Computed values

compound, symmetry, system, theory, remark, work function φ [eV]
Ca5Pd4Ag(101) surface, "P4/mmm, tetragonal", 6.9 Å film, PBEsol, -, 3.3
SrIr2Si2(100) surface, "I4/mmm, tetragonal", 8.2 Å film, LDA, doubtful, 4.2
LiNbOsSn(110) surface, "F-43m, cubic", 13.4 Å film, rev-vdW-DF2, -, 4.1
AgCu2Al2(100) surface, "P4/mbm, tetragonal", 10.7 Å film, HSE06, doubtful, 4.4
Ti6CBi2(101) surface, "I4/mmm, tetragonal", 9.7 Å film, PBEsol, -, 4.0
Y3AgAl3Ge2, P-62m, "(10-10) surface, 18.1 Å film", BEEF-vdW, -, 3.1
W5Mo4, -, "film with its surfaces parallel to the (100) planes, about 9 Å thick", HSE06, -, 3.9
Mg2Ru2Sn, -, "film with its surfaces parallel to the (100) planes, about 10 Å thick (on the ordered crystal's own axes), with Cd for the outermost Mg", PBEsol, -, 4.2
CoTiRhSe4(010) surface, "Cm, monoclinic", 8.7 Å film, r2SCAN, doubtful, 5.3
Sc4RuZn(101) surface, "P4/mmm, tetragonal", 12.4 Å film, r2SCAN, -, 3.0
Hf2Se, -, "film with its surfaces parallel to the (0001) planes, about 12 Å thick, with Sn for the outermost Hf", MS1, doubtful, 3.3
SrGa5(11-20) surface, "P6/mmm, hexagonal", 11.4 Å film, vdW-DF2, -, 3.6
Ca3WN3, P63/m, "(0001) surface, 12.5 Å film", N12, -, 2.5
Zr3Pt2PdZn3(10-10) surface, "P-62m, hexagonal", 12.4 Å film, r2SCAN+SOC, -, 4.1
HfAuN, -, "film with its surfaces parallel to the (010) planes, about 10 Å thick (on the ordered crystal's own axes)", optB88-vdW, -, 4.3
BaLa5Sb6, C2/m, "(010) surface, 13.9 Å film", r2SCAN, -, 3.9
Hf2Rh2Au(100) surface, "P4/mbm, tetragonal", 11.0 Å film, r2SCAN, -, 3.8
YSc2Al6(10-10) surface, "P6/mmm, hexagonal", 20.1 Å film, r2SCAN, -, 4.4
ScZr2Bi(001) surface, "Cmcm, orthorhombic", 4.3 Å film, PBEsol, -, 3.7
Mg3RhCu2, P4/mmm, "(110) surface, 11.1 Å film", HSE06, -, 4.0
TiPdNiAu(100) surface, "I-4m2, tetragonal", 11.5 Å film, PBEsol, -, 4.6
VNbO4(001) surface, "C2/m, monoclinic", 18.7 Å film, AM05, -, 3.8
Y2RuCo(110) surface, "Fm-3m, cubic", 7.1 Å film, HSE06, doubtful, 3.5
La2Pt3NiIn2(11-20) surface, "P3m1, trigonal", 11.4 Å film, r2SCAN+rVV10, -, 3.5